Calculated properties

We ran r2SCAN+rVV10 on (diisopropylamino)silane adsorbed on a full inhibitor layer of aniline (bound by aniline → C6H6N* + ½ H2; 2.0 per nm²) on clean (110) facet of W (1.48 nm² surface unit cell) and found that its d(Si_ads–W_surf), shortest is 2.49 Å, its h(Si) of the precursor above the uppermost heavy atom of the unperturbed layer is -0.5 Å and its net molecular charge in the adsorbed state (Bader partitioning) is -0.85 e.